formula & space group & method & result \\
\hline
Mg2ZnNi & P4/mmm & HISS & theoretical bandgap 0.00 eV \\
PtSe2 & Fd-3m & DFT-PBEsol & arithmetic mean of the Voigt and Reuss shear moduli 20.65 GPa; E$_{VRH}$ 53.47 GPa; elastic stiffness constant C$_{11}$ 60.04 GPa; elastic stiffness constant C$_{12}$ 35.11 GPa; elastic stiffness constant C$_{44}$ 28.96 GPa \\